Calculated properties

crystal	symmetry	system	method	remark	result
Ir2 Mg1 Sc3	-	(110)-oriented film, ca. 9 Å thick, in the ordered crystal's own setting	LDA	doubtful	D(E) averaged from about 0.2 eV below to about 0.2 eV above E_F 0.821 states/eV per atom
MoVS4	C2/m	sheet, 2 layers	optB88-vdW	-	D(E) averaged from about 0.2 eV below to about 0.2 eV above E_F 0.516 states/eV per atom
Pb3 S2 Te1	P-1	I_Te center, 1 out of 4	HSE06	-	theoretical widest DOS gap near the Fermi level E_F 0.935 eV; theoretical occupied-unoccupied gap 0.000 eV
H2Cd2SO6	C2/c	Ga substituting for Cd, 1 in 8	HSE06	-	energy of substitution 1.24 eV
Mo1 Nb4	I4/m	(100) surface plane, 10.9 Å thin film	HSE06	-	D(E) averaged from about 0.2 eV below to about 0.2 eV above E_F 0.849 states/eV per atom
Co4 Fe1	P-6m2	-	SevenNet-0 (machine-learned potential)	-	K_0 154 GPa
Ge15 Si1	Cm	neutral Si_Ge center (site 14 of 15), germanium-rich, 64 atoms/cell	HSE06	doubtful: it includes the strain energy of another functional's geometry	E_f -0.15 eV
tantalum diselenide	P-6m2	Cl_Se center (site 1 of 4), 1 out of 24	HSEsol	-	D(E) averaged from about 0.4 eV below to about 0.4 eV above E_F 0.537 states/eV per atom